{"compound": "SiSSe", "system": "substitutional As impurity at the Se site in a sheet, 1 of 12 replaced", "method": "DFT-LDA", "remark": "doubtful", "energy of substitution [eV]": 1.8}
{"compound": "GeSi9", "space_group": "Cm", "system": "In substituting for Si (site 1 of 9), 1 in 27", "method": "GFN1-xTB (tight binding)", "computed maximum gap around the Fermi energy [eV]": 0.459, "computed energy of the lowest unoccupied state relative to the highest occupied state [eV]": 0.000}
{"compound": "In2NAs", "space_group": "R3m", "system": "neutral As interstitial, 28-atom cell", "method": "GGA-PBE", "DOS near EF (about ±0.4 eV) [states/eV per atom]": 0.233}
{"compound": "MoReS2Te2", "space_group": "Cm, #8", "system": "atomically thin sheet, 1L", "method": "optB86b-vdW", "DOS near EF (about ±0.2 eV) [states/eV per atom]": 0.512}
{"compound": "LaSc3", "space_group": "Pm-3m, #221", "method": "DFT-LDA", "computed E_gap [eV]": 0.0}
{"compound": "Ge4H", "system": "sheet, with Br for the outermost H", "method": "GGA-PBEsol", "computed E_gap [eV]": 0.2}
{"compound": "Cd3Zn2S5", "space_group": "Cm", "system": "(010) surface, 6.0 Å film", "method": "r2SCAN+D3(BJ)", "remark": "doubtful: it includes the strain energy of another functional's geometry", "E_surf [J m-2]": 0.6}
{"compound": "MgCd3F8", "space_group": "Pm-3m, #221", "method": "GGA-PBEsol", "remark": "doubtful: the cell and its end members may not have kept one structure", "CdF2–MgF2 mixing energy (Fm-3m endmembers as reference) [meV per atom]": 21.12}
{"compound": "wurtzite ZnS", "space_group": "P63mc", "system": "(11-20) surface, 5.8 Å film", "method": "vdW-DF2", "E_surf [J m-2]": 0.5}
{"compound": "Li7Pb2", "space_group": "Cmmm", "system": "neutral Li vacancy (site 1 of 6), 36-atom cell", "method": "r2SCAN meta-GGA", "DOS near EF (about ±0.4 eV) [states/eV per atom]": 0.176}
{"compound": "Li2AuGa (110) surface", "space_group": "F-43m, #216", "system": "10.9 Å slab", "method": "DFT-LDA", "WF [eV]": 3.8}
{"compound": "ScGa2AlO6", "space_group": "R3, #146", "method": "GGA-PBE", "remark": "doubtful: it includes the strain energy of another functional's geometry", "ΔEf [eV atom⁻¹]": -2.5}